## orthorhombic ZnBaTe₂O₇ (No. 40), at 2.5 GPa
r2SCAN results
lowest Γ-point phonon frequency excluding acoustic modes (imaginary reported as negative): 62.72 cm-1
one-third of the trace of the high-frequency dielectric tensor: 4.029
directionally averaged long-wavelength refractive index: 2.007

## KPdO6Br (P312)
r2SCAN results
lowest Γ-point phonon frequency excluding acoustic modes (imaginary reported as negative): 105.2 cm-1
one-third of the trace of the high-frequency dielectric tensor: 4.535
directionally averaged long-wavelength refractive index: 2.130

## TiZr4Zn3 (P4/mmm)
PET-OMat-S (machine-learned potential) results
lowest Γ-point phonon frequency excluding acoustic modes (imaginary reported as negative): 65.28 cm-1

## VTiSi$_2$C$_4$ (No. 156)
PBEsol results
lowest Γ-point phonon frequency excluding acoustic modes (imaginary reported as negative): 92.80 cm-1

## Cu$_6$SnSb (copper tin antimonide) (No. 225)
PET-OMat-S (machine-learned potential) results
lowest Γ-point phonon frequency excluding acoustic modes (imaginary reported as negative): 63.66 cm-1

## Fe-Ga compound Fe$_7$Ga (No. 225)
r2SCAN results
lowest Γ-point phonon frequency excluding acoustic modes (imaginary reported as negative): 116.1 cm-1

## Pt5ZnAl2 (Cmmm)
SevenNet-l3i5 (machine-learned potential) results
lowest Γ-point phonon frequency excluding acoustic modes (imaginary reported as negative): 34.04 cm-1

## MgLa3O (Pm-3m)
PBEsol results
lowest Γ-point phonon frequency excluding acoustic modes (imaginary reported as negative): 75.82 cm-1
electron-phonon mass enhancement parameter λ: 0.401
mean free path of electrons at 300 K: 6.128 nm

## thiophosphoryl fluoride (No. 31), at 1 GPa
rVV10 results
lowest Γ-point phonon frequency excluding acoustic modes (imaginary reported as negative): 47.96 cm-1

## Zr-Ir compound Zr$_5$Ir (No. 65), on the lattice of Nb5Ir
HSE06 results
lowest Γ-point phonon frequency excluding acoustic modes (imaginary reported as negative): 124.1 cm-1

## Pd$_2$InF$_8$ (palladium indium fluoride) (No. 12), +1% uniaxial strain along [010], other dimensions held
PET-MAD-S 1.6 (machine-learned potential) results
lowest Γ-point phonon frequency excluding acoustic modes (imaginary reported as negative): 70.03 cm-1

## N$_2$S$_3$O (No. 9), at 2 GPa
rVV10 results
lowest Γ-point phonon frequency excluding acoustic modes (imaginary reported as negative): 73.69 cm-1

## ε-Au$_3$In, +1.5% biaxial strain in the (001) plane
MACE-MPA-0 (machine-learned potential) results
lowest Γ-point phonon frequency excluding acoustic modes (imaginary reported as negative): 28.52 cm-1

## Rb$_2$ZrCl$_2$I$_4$ (No. 12), +1.5% biaxial strain in the (001) plane
r2SCAN results
lowest Γ-point phonon frequency excluding acoustic modes (imaginary reported as negative): 10.40 cm-1

## Ga$_2$BiAsO$_8$ (No. 65)
PBEsol results
lowest Γ-point phonon frequency excluding acoustic modes (imaginary reported as negative): 97.87 cm-1

## Hf-W compound HfW (No. 129)
PBEsol results
lowest Γ-point phonon frequency excluding acoustic modes (imaginary reported as negative): 95.96 cm-1
phonon-limited basal-plane resistivity at 300 K: 30.63 μΩ·cm
phonon resistivity ρ$_{ph}$ parallel to c at T = 300 K: 62.28 μΩ·cm
electron-phonon mass enhancement parameter λ: 1.077
mean free path of electrons at 300 K: 2.476 nm

## Li$_2$CuP (lithium copper phosphide) (No. 216)
PBEsol results
lowest Γ-point phonon frequency excluding acoustic modes (imaginary reported as negative): 179.7 cm-1

## Nb8Ni3Ru (C2/m), -3% biaxial strain in the (001) plane
PET-OMAD-S (machine-learned potential) results
lowest Γ-point phonon frequency excluding acoustic modes (imaginary reported as negative): 23.37 cm-1

## Cs$_2$Na$_2$HgP$_2$ (cesium sodium mercury phosphide) (No. 166)
PET-OMat-S+D3(BJ) (machine-learned potential) results
lowest Γ-point phonon frequency excluding acoustic modes (imaginary reported as negative): 32.57 cm-1

## CdAg$_2$SnS$_4$ (cadmium silver tin sulfide) (No. 82)
r2SCAN results
lowest Γ-point phonon frequency excluding acoustic modes (imaginary reported as negative): 28.59 cm-1

## Zr-Mo-Pd compound Zr$_2$MoPd (No. 123)
r2SCAN results
lowest Γ-point phonon frequency excluding acoustic modes (imaginary reported as negative): 92.64 cm-1

## Rh-Cu-Al compound Rh$_2$CuAl$_9$ (No. 164)
HSE06 results
lowest Γ-point phonon frequency excluding acoustic modes (imaginary reported as negative): 64.57 cm-1

## CS$_{14}$ (No. 166), at 4.5 GPa
BEEF-vdW results
lowest Γ-point phonon frequency excluding acoustic modes (imaginary reported as negative): 35.79 cm-1

## 15R-ZnS (R3m), +1.5% biaxial strain in the (0001) plane
r2SCAN results
lowest Γ-point phonon frequency excluding acoustic modes (imaginary reported as negative): 50.02 cm-1